We ran r2SCAN+U+rVV10 on SnVO2 (Pc, No. 7) (remark: the magnetic order is undecided) and found that its maximum atomic magnetic moment μ_max is 1.50 μ_B, its magnetization is 0.10 T, its magnitude of the spin polarisation P at the Fermi energy is 0.00 % and its energetic preference for ferromagnetism over the lowest-lying alternative ordering is -5 meV per magnetic atom.